Within TASK, a Ge vacancy near the interface of GeO2 on Ge(001) (0.9 Å into the Ge from interface 1, at a site bonded to 2 Ge + 2 O) (remark: one site in one model; one charge is only metastable; the defect moves or rebonds away from this site; includes a wider rearrangement of the stack; the carrier is trapped on other atoms nearby; not converged with the cell's size; the same calculation in HSE06 missed its lab check) is found to have a defect level (0/-1) above EV of germanium of 1.05 eV.
Within r2SCAN meta-GGA, interstitial H near the interface of Al2O3 on Ge(001) (6.8 Å into the Ge from interface 2, the lower (001) face of Ge against Al2O3, bonded to 2 Ge at charge +1, bonded to 1 Ge at charge -1) (remark: one site in one model; a metastable level in HSE06; not converged with the cell's size; the same calculation in HSE06 missed its lab check) is found to have a defect level (+1/0) above EV of germanium of 0.18 eV and a defect level (0/-1) above EV of germanium of 0.17 eV.